Calculated properties

H_i in a melt-quenched a-InGaZnO₄ model, dT/dt = -3 K/ps during the quench, charge +1, as a hydroxyl whose O is bonded to Ga at 2.04 Å, Zn at 2.16 Å, In at 2.18 Å, with the next O 1.71 Å from H / DFT (r2SCAN) (remark: a learned potential made the glass; this method's wavenumbers just missed their lab check) / harmonic O-H stretch wavenumber 3007 cm-1 / O-H bond length 1.001 Å / Bader charge of H 0.61 e